First-principles data

melt-quenched amorphous InGaZnO4 (quench rate 270 K/ps), In atom (bonded to 6 O; 2.92 Å from the defect) at an O vacancy holding two H (charge 0; as two H on metals; the missing O was bonded to 2 In and 1 Ga; nearest metals Ga at 1.8 Å, In at 2.3 Å, Zn at 2.8 Å, In at 2.9 Å and Zn at 3.5 Å) / HSE06 on r2SCAN geometries (remark: such values missed their lab check, which had only other elements; a learned potential made the glass; includes a lasting rearrangement of the glass) / C_Q(¹¹⁵In): -159 MHz